Simulation summary

Ca3SeC3 (space group P-6m2, hexagonal) (ε_biax = +1% in the (0001) plane) was studied in HLE17, where its theoretical band gap equals 1.64 eV.
Within PBEsol, Ti2C (space group Pbcn) is found to have an electron-phonon coupling constant λ of 0.448 and an electrons' mean free path at 300 K of 2.696 nm.
Within r²SCAN+D3(BJ), CaCd2Al2Se6 (space group P1, triclinic) is found to have a theoretical smallest direct gap of 2.234 eV.
Within r2SCAN, HfTaPd10 (space group C2/m, monoclinic) is found to have a density of 12.83 g/cm³, a mean distance to the nearest neighbour of 2.732 Å, a lattice constant a of 7.959 Å, a lattice constant b of 7.959 Å, a lattice constant c of 6.148 Å and a β of the conventional cell of 108.9 °.
Within HISS+SOC, ordered InP0.5As0.5 (space group P3m1, trigonal) is found to have a theoretical band gap of 1.04 eV.
Within r2SCAN, CdAu5Al (space group P4/mmm, tetragonal) is found to have a resistivity from phonons at 300 K (in the basal plane) of 9.586 μΩ cm, a resistivity from phonons at 300 K (along c) of 8.352 μΩ cm, an electron-phonon coupling constant λ of 0.448 and an electrons' mean free path at 300 K of 11.77 nm.
TaZr3C2N2 (space group P-6m2) was studied in PBEsol, where its phonon-limited resistivity at 300 K equals 35.2 μΩ cm.
InSnSb (space group P3m1) (-1.5% uniaxial strain along [0001]) was studied in HSE06, where its lowest optical phonon at the zone centre (negative if imaginary) equals 75.73 cm⁻¹.
Ti2V3Ni (space group R-3m) was studied in r2SCAN (remark: without LO-TO splitting), where its highest zone-center phonon frequency equals 369 cm-1.
Within r2SCAN, Cu2AgSbTe4 (space group C2/m, monoclinic) is found to have a mean distance from Ag to its 6 nearest neighbours of 2.928 Å and a mean distance from Cu to its 6 nearest neighbours of 2.977 Å.
Within PBE0+SOC, SrZrBi2O8 (space group C2/m, monoclinic) is found to have a theoretical smallest direct gap of 2.479 eV.
Pd4CuAl3 (space group P4/mmm, tetragonal) was studied in PBEsol, where its formation energy equals -0.75 eV/atom.
LaHfBiO6 (space group P312, trigonal) was studied in WC, where its volume equals 15.0 Å³/atom.
Within HSE06, Hg2Ge2P3As (space group C2, monoclinic) is found to have a formation energy of -0.03 eV/atom.
Within PBEsol, NaAgLiSb (space group P63mc) (+1% biaxial strain in the (0001) plane, other dimensions held) is found to have a theoretical band gap of 0.00 eV.
Sc2LaNi (space group P4mm, tetragonal) was studied in HSE06 (remark: doubtful: it includes the strain energy of another functional's geometry), where its formation energy equals -0.10 eV/atom.
Rb2NbSeBr3Cl2 (space group Fmm2, orthorhombic) was studied in r²SCAN+D3(BJ)-ATM, where its theoretical band gap equals 1.48 eV.
PtRh3 (space group Cmmm, orthorhombic) (at the lattice parameters of PtPd3) was studied in optPBE-vdW, where its density of states within about 0.2 eV of the Fermi level equals 1.856 states/eV per atom and its mean Fermi velocity equals 3.437 10⁵ m/s.
ZnSiO3 (space group P-1) was studied in HSE06, where its formation energy equals -2.24 eV/atom. In experiments on ZnSiO3 (phase not stated), the formation enthalpy is -1260 kJ/mol (298 K).
NaBrF2 (space group P6_3/mmc, hexagonal) (uniaxial strain ∥ [0001]: -1.5%) was studied in rSCAN, where its volume equals 17.7 Å³/atom.
Within PET-OMAD-S (machine-learned potential), CdHg3Se3Te (space group Cm) is found to have a volume of 30.1 Å³/atom.
Within rVV10, AsSeCl (space group P2_1/m, monoclinic) is found to have a volume of 25.2 Å³/atom.
Within PBEsol, CaHfN2 (space group P4/nmm, tetragonal) is found to have a hole mass (harmonic mean over directions) of 0.574 m_e, a shear modulus (Hill average) of 24.94 GPa, a Young's modulus (Hill average) of 70.18 GPa, an elastic constant C11 of 142.8 GPa and an elastic constant C12 of 139.2 GPa.
Within MS-PBEl, KAlSe2 (space group I-42d, tetragonal) is found to have a mean electron effective mass of 0.30 m_e.
MgIrAgAl (space group F-43m, cubic) (at the lattice parameters of MgIrRhAl) was studied in PBEsol, where its lowest optical phonon at the zone centre (negative if imaginary) equals 144.6 cm⁻¹, its electron-phonon coupling constant λ equals 0.216 and its electrons' mean free path at 300 K equals 24.58 nm.
Within GFN1-xTB (tight binding), BeCu2Cl4 (space group I-42m) is found to have a shear modulus (Hill average) of 10.05 GPa, a Young's modulus (Hill average) of 27.44 GPa, an elastic constant C11 of 40.92 GPa, an elastic constant C12 of 27.20 GPa, an elastic constant C13 of 31.76 GPa and an elastic constant C33 of 46.42 GPa.
Cr2Rh (space group Fd-3m, cubic) was studied in HISS, where its Poisson's ratio (Hill average) equals 0.284, its longitudinal speed of sound in a polycrystal equals 7.229 km/s, its transverse speed of sound in a polycrystal equals 3.967 km/s and its elastic Debye temperature equals 578.5 K.
ZrV5O3 (space group P31m) (on the lattice of ZrAg5O3) was studied in PET-OMat-S (machine-learned potential), where its lowest optical phonon at the zone centre (negative if imaginary) equals 89.77 cm⁻¹.
Within PBEsol, Hf4IrAu (space group P4/mmm) is found to have a density of 15.99 g/cm³, a mean distance to the nearest neighbour of 2.874 Å, a lattice constant a of 3.229 Å, a lattice constant c of 10.99 Å and a mean distance from the Hf site to its first shell of neighbours of 3.057 Å.
Ag2HgGeS2Te2 (space group Fmm2, orthorhombic) was studied in PBEsol, where its volume equals 26.7 Å³/atom.
In6Bi2SbTe2Se (space group Cm, monoclinic) was studied in PET-MAD-S 1.6 (machine-learned potential), where its formation energy equals -0.26 eV/atom.
molybdenum monophosphide (space group Cmcm, orthorhombic) was studied in r2SCAN, where its density of states within about 0.2 eV of the Fermi level equals 0.565 states/eV per atom and its mean Fermi velocity equals 5.244 10⁵ m/s.